First-principles data

Within rVV10, HgO (P3221) (+2.4% uniaxial strain along [0001], other dimensions held) is found to have an energy relative to the unstrained cell of 2.080 meV/atom and a uniaxial stress, positive in tension of 1.603 GPa.
Within optB88-vdW, Sr₂CN₂F₂ (P-3m1) (uniaxial strain ε = -0.5% along [1-100]) is found to have an energy relative to the unstrained cell of 0.091 meV/atom and a uniaxial stress, positive in tension of -0.355 GPa.
Within SevenNet-0+D3(BJ) (machine-learned potential), Sr2ZnTe2F2 (P-4m2) (+3.6% biaxial strain in the (100) plane) is found to have an energy relative to the unstrained cell of 13.30 meV/atom and a mean in-plane stress, positive in tension of 2.511 GPa.
Within PBEsol, CdMgSSe (R3m) ((0001) biaxial strain, ε = +1.5%) is found to have an energy relative to the unstrained cell of 3.207 meV/atom and a mean in-plane stress, positive in tension of 1.343 GPa.
Within PET-OMat-S (machine-learned potential), Au2AsPO8 (C2) (+3.6% uniaxial strain along [010], other dimensions held) (remark: doubtful: it relaxed to a cell whose proportions differ from the given one's by over 8%) is found to have an energy relative to the unstrained cell of 1.564 meV/atom and a uniaxial stress, positive in tension of 0.839 GPa.
ordered chalcopyrite ZnSnP₂ (uniaxial strain ε = -3% along [110]) was studied in PET-OMat-S (machine-learned potential), where its energy relative to the unstrained cell equals 7.109 meV/atom and its uniaxial stress, positive in tension equals -3.294 GPa.
Within PBEsol, AlSiP (P3m1) (-4.5% biaxial strain in the (0001) plane, other dimensions held) is found to have an energy relative to the unstrained cell of 61.68 meV/atom and a mean in-plane stress, positive in tension of -11.66 GPa.
Within MACE-MPA-0 (machine-learned potential), MoFe₃Si₂ (P4/mmm) (uniaxial strain ε = +0.8% along [001]) is found to have an energy relative to the unstrained cell of 0.558 meV/atom and a uniaxial stress, positive in tension of 2.021 GPa.
Tl3VO4 (Imm2) (-0.75% uniaxial strain along [100]) was studied in MACE-MPA-0 (machine-learned potential), where its energy relative to the unstrained cell equals 0.153 meV/atom and its uniaxial stress, positive in tension equals -0.297 GPa.
Ba₂LuPO₆ (Fm-3m) ((001) biaxial strain, ε = -0.8%) was studied in optPBE-vdW, where its energy relative to the unstrained cell equals 1.726 meV/atom and its mean in-plane stress, positive in tension equals -2.389 GPa.
K2HgSnSe4 (I-42m) (-1.5% biaxial strain in the (001) plane) was studied in PBEsol, where its energy relative to the unstrained cell equals 1.975 meV/atom and its mean in-plane stress, positive in tension equals -0.782 GPa.
Within r2SCAN, SrGeP2O8 (C2/m) (-1% uniaxial strain along [010]) is found to have an energy relative to the unstrained cell of 0.914 meV/atom and a uniaxial stress, positive in tension of -2.400 GPa.
Within r2SCAN, Cd₂ZnTe₃ (P3m1) ((0001) biaxial strain, ε = +1%) is found to have an energy relative to the unstrained cell of 1.558 meV/atom and a mean in-plane stress, positive in tension of 0.749 GPa.
Within r2SCAN, Cs₃NaMoWO₈ (P3m1) ((0001) biaxial strain, ε = -1%) is found to have an energy relative to the unstrained cell of 0.871 meV/atom and a mean in-plane stress, positive in tension of -0.689 GPa.
alpha-MgCl₂ (shear strain of +5.4% between the [1-100] and [11-20] directions) was studied in optPBE-vdW, where its energy relative to the unstrained cell equals 5.489 meV/atom and its shear stress equals 1.421 GPa.
Within PBEsol, HfZr2TiO8 (I-42m) (+2% biaxial strain in the (001) plane) is found to have an energy relative to the unstrained cell of 13.33 meV/atom and a mean in-plane stress, positive in tension of 9.570 GPa.
MgZrTeO₆ (P312) ((11-20) biaxial strain, ε = +2%) was studied in r2SCAN, where its energy relative to the unstrained cell equals 5.191 meV/atom and its mean in-plane stress, positive in tension equals 3.246 GPa.
CsZnTlF₄ (I4mm) (uniaxial strain ε = +3% along [001]) was studied in r2SCAN, where its energy relative to the unstrained cell equals 1.638 meV/atom and its uniaxial stress, positive in tension equals 0.919 GPa.
wurtzite InN (P63mc) (+3% uniaxial strain along [1-100], other dimensions held) was studied in PBEsol+D3, where its energy relative to the unstrained cell equals 8.374 meV/atom and its uniaxial stress, positive in tension equals 5.631 GPa.
SnGe (F-43m) (-2.25% biaxial strain in the (110) plane) was studied in GFN1-xTB (tight binding), where its energy relative to the unstrained cell equals 7.625 meV/atom and its mean in-plane stress, positive in tension equals -1.985 GPa.
Ga₄PAs₂Sb (I-4) (uniaxial strain ε = -1% along [110]) was studied in PBEsol, where its energy relative to the unstrained cell equals 0.802 meV/atom and its uniaxial stress, positive in tension equals -1.108 GPa.
In₂GaP₃ (I-4m2) ((001) biaxial strain, ε = -0.75%) was studied in PET-OMAD-S (machine-learned potential), where its energy relative to the unstrained cell equals 0.805 meV/atom and its mean in-plane stress, positive in tension equals -0.734 GPa.
GaAlB₂N₄ (Pm) ((010) biaxial strain, ε∥ = +3%, ε⊥ = 0) was studied in r2SCAN-L, where its energy relative to the unstrained cell equals 30.83 meV/atom and its mean in-plane stress, positive in tension equals 18.91 GPa.
Pb2Sn2SSe3 (Pmm2) (-0.75% uniaxial strain along [010]) was studied in r2SCAN, where its energy relative to the unstrained cell equals 0.646 meV/atom and its uniaxial stress, positive in tension equals -1.001 GPa.
Within r2SCAN, ZnCd₂Se₃ (P3m1) (uniaxial strain ε = -2% along [0001]) is found to have an energy relative to the unstrained cell of 2.414 meV/atom and a uniaxial stress, positive in tension of -1.426 GPa.
Within PBEsol, YSeO₃F (P2₁/m) (uniaxial strain ε = -1.5% along [100]) is found to have an energy relative to the unstrained cell of 1.879 meV/atom and a uniaxial stress, positive in tension of -2.419 GPa.
AlBP₂ (P-4m2) ((001) biaxial strain, ε = -1%) was studied in PBEsol, where its energy relative to the unstrained cell equals 2.152 meV/atom and its mean in-plane stress, positive in tension equals -2.179 GPa.
Y2ZrScP2 (Immm) (+1.6% biaxial strain in the (001) plane, other dimensions held) was studied in PET-OMAD-S (machine-learned potential), where its energy relative to the unstrained cell equals 7.023 meV/atom and its mean in-plane stress, positive in tension equals 3.336 GPa.
Within WC, BaZnO₂ (Cmcm) ((001) biaxial strain, ε = -0.5%) is found to have an energy relative to the unstrained cell of 0.589 meV/atom and a mean in-plane stress, positive in tension of -1.249 GPa.
Within MACE-MPA-0+D3(BJ) (machine-learned potential), ZrSn₂S₄Se₂ (P3m1) (uniaxial strain ε = -1.5% along [11-20]) is found to have an energy relative to the unstrained cell of 1.901 meV/atom and a uniaxial stress, positive in tension of -1.795 GPa.
Ba₂SrCaS₄ (P2/m) (uniaxial strain ε = +1.5% along [100]) was studied in r2SCAN, where its energy relative to the unstrained cell equals 1.343 meV/atom and its uniaxial stress, positive in tension equals 0.991 GPa.
Within PBEsol+U, ZnAl₂Se₄ (I-42m) ((110) biaxial strain, ε = -1%) is found to have an energy relative to the unstrained cell of 1.657 meV/atom and a mean in-plane stress, positive in tension of -1.081 GPa.